Simulation summary

Mo4SSe6Te (Pm, monoclinic), neutral molybdenum vacancy (site 4 of 4), vs. pure elements, 24 atoms/cell / r2SCAN+D3(BJ) (remark: doubtful: the cell, or its vacuum, may be too small for this result) / formation energy E_f: 5.26 eV
hafnium zirconium vanadium selenide (Hf2ZrVSe8) (P2/m, monoclinic), neutral hafnium vacancy (site 2 of 2), vs. pure elements, 24 atoms/cell / r2SCAN meta-GGA (remark: doubtful: it includes the strain energy of another functional's geometry) / formation energy E_f: 7.71 eV
U2PtC2 (I4/mmm), neutral U vacancy, 25-atom cell, from the pure elements / HSE06 hybrid DFT (remark: doubtful: it includes the strain energy of another functional's geometry) / formation energy E_f: 4.66 eV
HfZrCN (P4mm, tetragonal), neutral nitrogen on the carbon site (next to 4 Hf and 2 Zr), vs. pure elements, 48 atoms/cell / vdW-DF3-opt1 (remark: doubtful: it includes the strain energy of another functional's geometry) / formation energy E_f: -2.04 eV
Sr-Ir-Cu-Ga compound Sr2Ir3CuGa4 (P-4m2, tetragonal), neutral interstitial boron atom, vs. pure elements, 30 atoms/cell / HSE06 hybrid DFT (remark: doubtful: it includes the strain energy of another functional's geometry) / formation energy E_f: 0.69 eV
ZrSn4S4Se6 (P3m1, trigonal), neutral sulfur vacancy (site 3 of 4), vs. pure elements, 45 atoms/cell / mBEEF (remark: doubtful: it includes the strain energy of another functional's geometry) / formation energy E_f: 1.29 eV
rubidium magnesium gold telluride (RbMgAuTe2) (C2/m, monoclinic), neutral rubidium on the gold site, vs. pure elements, 30 atoms/cell / MACE-MPA-0 (machine-learned potential) / formation energy E_f: -0.86 eV
AuSbTe2 (Cmmm), neutral Au interstitial, 32-atom cell, from the pure elements / HSE06 hybrid DFT (remark: doubtful: it includes the strain energy of another functional's geometry) / formation energy E_f: 1.11 eV